Formula & Symmetry & Case & Method & Remark & Result \\
\hline
chalcopyrite copper gallium telluride & - & Mn_Ga, 1 in 10 & PBEsol & doubtful: the moment doesn't fit the electron count, so bands are partly filled on this k-mesh & net spin moment of the cell 4.212 μB; largest spin moment on one atom 3.997 μB \\
Hf2Ge & I4/mcm, no. 140 & In_Hf, 1 in 16 & HSEsol & - & density of states within about 0.4 eV of the Fermi level 0.352 states/eV per atom \\
Sn2Ge3 & C2, no. 5 & Bi_Sn (next to 2 Ge and 2 Sn), 1 in 12 & PBEsol & - & substitution energy 0.71 eV \\
BiCoLa2Ca & P4/mmm, no. 123 & - & PBEsol & - & density of states within about 0.4 eV of the Fermi level 0.608 states/eV per atom \\
OsLiCl6 & C2/m, no. 12 & - & PBE0 & - & computed widest gap near the Fermi level 2.670 eV; computed gap between filled and empty levels 2.670 eV; largest spin moment on one atom 1.896 μB \\
Sn4TiS2Se8 & P3m1, no. 156 & P_S (site 2 of 2), 1 in 6 & PET-MAD-S 1.6+D3(BJ) (machine-learned potential) & - & substitution energy 2.16 eV \\
PdRhSe3 & R-3 & - & PBEsol & - & density of states within about 0.4 eV of the Fermi level 0.550 states/eV per atom \\
ZrHf3S6Se2 & Pm, no. 6 & neutral S_i, 24-atom cell, from the pure elements & r2SCAN+D3(BJ) & - & formation energy 1.20 eV \\
Ag2AuPt (11-20) & P-6m2, no. 187 & 8.4 Å film & HSE06 & - & work function 4.33 eV \\
Al8N4AsP3 & Cm, no. 8 & - & r2SCAN & - & mean distance from P to its 4 nearest neighbours 2.308 Å; mean distance from As to its 4 nearest neighbours 2.358 Å \\
Ge5Si & P-1, no. 2 & Al_Ge (site 5 of 5), 1 in 20 & MACE-MPA-0 (machine-learned potential) & - & substitution energy 0.26 eV \\
plutonium monosilicide (001) & Pnma, no. 62 & 8.4 Å film & r2SCAN & - & work function 3.59 eV \\
Al2Zr3Hf3C2 & Cm, no. 8 & - & r2SCAN & - & mean distance from Zr to its 2 nearest neighbours 2.321 Å; mean distance from Hf to its 2 nearest neighbours 2.269 Å \\
Sc2CoAl3 & P63/mmc & (10-10) surface, 4.5 Å film & EV93 & - & density of states within about 0.2 eV of the Fermi level 1.077 states/eV per atom \\
Mo3VNb (010) & Cmcm, no. 63 & 15.6 Å film & HSE06 & doubtful: it includes the strain energy of another functional's geometry & surface energy 3.28 J/m2 \\
Cu2PdCo5O2 & I4/mmm, no. 139 & - & SevenNet-0 (machine-learned potential) & doubtful: it relaxed to a cell whose proportions differ from the given one's by over 8% & shear modulus (Hill average) 151.1 GPa; Young's modulus (Hill average) 416.0 GPa; highest zone-centre vibration of the computed cell 1072 cm⁻¹; energy of mixing from Pd3CuO and Co3CuO in the Pm-3m structure -129.1 meV/atom; Poisson's ratio (Hill average) 0.376; longitudinal speed of sound in a polycrystal 9.019 km/s \\
Cu2NiLa (001) & P-1, no. 2 & 12.0 Å film & r2SCAN & - & work function 3.89 eV \\
Zr7C2N5 & P-1, no. 2 & P_N (site 1 of 3), 1 in 10 & LDA & - & density of states within about 0.4 eV of the Fermi level 0.305 states/eV per atom \\
In5GaP2Sb4 & Pmm2 & Mg substituting for In (site 4 of 5), 1 in 10 & PBEsol & doubtful & net spin moment of the cell 0.109 μB; largest spin moment on one atom 0.023 μB \\
ZnCu3Ca2Ge4 & P-4m2, no. 115 & neutral V_Cu (4-fold site), 30-atom cell, from the pure elements & PBEsol & - & formation energy 1.15 eV \\
Ba2PI & R-3m & - & MACE-MPA-0 (machine-learned potential) & - & formation energy -1.50 eV/atom \\
Nb3TeCl7 & P-3m1 & sheet, 2 layers & HSE06+D3(BJ) & - & computed band gap 1.61 eV \\
Na2RaAs2 & I4/mmm & Si substituting for As, 1 in 18 & r2SCAN & - & substitution energy 1.88 eV \\
Fe11Si5 & Pm-3m & - & HSE06 & - & density of states within about 0.4 eV of the Fermi level 0.406 states/eV per atom; spin polarisation near the Fermi level -46.50 %; largest spin moment on one atom 3.081 μB \\
Al2Ga2BN5 & Imm2, no. 44 & - & SCAN+rVV10 & doubtful: it includes the strain energy of another functional's geometry & formation energy -1.04 eV/atom \\
MoWNb2 (110) & P4/mmm, no. 123 & 6.8 Å film & BEEF-vdW & - & density of states within about 0.2 eV of the Fermi level 1.138 states/eV per atom \\
Ga2TeSe & Pnma, no. 62 & - & PBEsol+D3 & doubtful: the cells may be in different spin or electronic states, so their differences needn't come from the stated change & electron effective mass 0.37 m_e \\
Zn2Cd2S3Se & R3m, no. 160 & - & mBEEF & doubtful: it includes the strain energy of another functional's geometry & formation energy -0.76 eV/atom \\
CuAuY2Si2 & P-6m2, no. 187 & - & HSE06 & - & density of states within about 0.4 eV of the Fermi level 0.309 states/eV per atom \\
AgNaBeSiSe4 & I-4, no. 82 & - & PET-OMat-S (machine-learned potential) & - & bulk modulus 44 GPa \\
AgBO2 & C2/m, no. 12 & substitutional Zn on the B site, 1 in 8 & PBEsol & - & substitution energy 4.60 eV \\
RbCuO & I4/mmm & Cd substituting for Cu, 1 in 12 & AM05 & - & net spin moment of the cell 0.913 μB; largest spin moment on one atom 0.132 μB \\